DFT results

DFT (r2SCAN) run on La3Ni2Ag4 (C2/m) finished: bare intraband plasma frequency ħω_p = 3.31 eV, lowest of the three principal unscreened plasma energies = 3.03 eV, lowest-energy plasmon = 10.61 eV, −ε′/ε″ (633 nm) = 0.29, solar absorptance of an opaque sample = 40 %, luminous transmittance of a 10 nm thick film = 29 %
DFT (r2SCAN) run on intermetallic Ca2Pd2Sn (C2/c, no. 15) finished: bare intraband plasma frequency ħω_p = 3.44 eV, lowest of the three principal unscreened plasma energies = 2.68 eV, lowest-energy plasmon = 10.85 eV, −ε′/ε″ (633 nm) = 0.38, solar absorptance of an opaque sample = 42 %, luminous transmittance of a 10 nm thick film = 35 %
DFT (r2SCAN) run on Ca4Mg2Zn3 (C2/m) finished: bare intraband plasma frequency ħω_p = 4.15 eV, lowest of the three principal unscreened plasma energies = 3.54 eV, lowest-energy plasmon = 10.40 eV, −ε′/ε″ (633 nm) = 1.5, solar absorptance of an opaque sample = 26 %, luminous transmittance of a 10 nm thick film = 49 %
DFT (r2SCAN) run on Sr2RhCuZn6 (Fm-3m) finished: bare intraband plasma frequency ħω_p = 3.51 eV, lowest-energy plasmon = 11.31 eV, solar absorptance of an opaque sample = 49 %, luminous transmittance of a 10 nm thick film = 31 %, mean imaginary dielectric constant ε₂ due to interband transitions at wavelengths of 800 to 2500 nm = 23
DFT (r2SCAN) run on hafnium tungsten carbide (Hf2W2C3) (C2/m, no. 12) finished: bare intraband plasma frequency ħω_p = 4.31 eV, lowest of the three principal unscreened plasma energies = 3.72 eV, lowest-energy plasmon = 22.96 eV, solar absorptance of an opaque sample = 48 %, luminous transmittance of a 10 nm thick film = 29 %, width of the photon-energy range with hyperbolic dispersion = 0.00 eV
DFT (r2SCAN) run on intermetallic La6GaAl2 (Immm, no. 71) finished: bare intraband plasma frequency ħω_p = 1.64 eV, lowest of the three principal unscreened plasma energies = 1.44 eV, lowest-energy plasmon = 11.63 eV, −ε′/ε″ (633 nm) = 0.32, solar absorptance of an opaque sample = 37 %, luminous transmittance of a 10 nm thick film = 23 %
r²SCAN+rVV10 run on SrBi2Cu2O4Se2 (I4/mmm) finished: bare intraband plasma frequency ħω_p = 2.55 eV, lowest of the three principal unscreened plasma energies = 0.55 eV, lowest-energy plasmon = 1.47 eV, optical transparency window width ΔE above the plasmon = 0.25 eV, solar absorptance of an opaque sample = 71 %, luminous transmittance of a 10 nm thick film = 78 %
DFT (r2SCAN) run on La3Al4Ge2 (C2/m) finished: bare intraband plasma frequency ħω_p = 3.17 eV, lowest of the three principal unscreened plasma energies = 2.55 eV, lowest-energy plasmon = 13.22 eV, −ε′/ε″ (633 nm) = 0.04, solar absorptance of an opaque sample = 47 %, luminous transmittance of a 10 nm thick film = 30 %
DFT (r2SCAN) run on YNi2Ge (Pnma) finished: bare intraband plasma frequency ħω_p = 2.37 eV, lowest of the three principal unscreened plasma energies = 1.74 eV, lowest-energy plasmon = 15.57 eV, −ε′/ε″ (633 nm) = 0.12, solar absorptance of an opaque sample = 44 %, luminous transmittance of a 10 nm thick film = 24 %
DFT (r2SCAN) run on TiTa5Ir2 (P-4m2) finished: bare intraband plasma frequency ħω_p = 3.88 eV, lowest of the three principal unscreened plasma energies = 3.78 eV, lowest-energy plasmon = 23.29 eV, solar absorptance of an opaque sample = 37 %, luminous transmittance of a 10 nm thick film = 11 %, width of the photon-energy range with hyperbolic dispersion = 0.00 eV
DFT (r2SCAN) run on calcium rhodium copper silicide (CaRhCuSi2) (I-4m2, no. 119) finished: bare intraband plasma frequency ħω_p = 5.10 eV, lowest-energy plasmon = 16.21 eV, −ε′/ε″ (633 nm) = 1.0, solar absorptance of an opaque sample = 36 %, luminous transmittance of a 10 nm thick film = 49 %, width of the photon-energy range with hyperbolic dispersion = 0.00 eV
DFT (r2SCAN) run on intermetallic Ni2Ga (P63/mmc, no. 194) finished: bare intraband plasma frequency ħω_p = 4.57 eV, lowest of the three principal unscreened plasma energies = 3.14 eV, lowest-energy plasmon = 14.89 eV, −ε′/ε″ (633 nm) = 0.58, solar absorptance of an opaque sample = 38 %, luminous transmittance of a 10 nm thick film = 39 %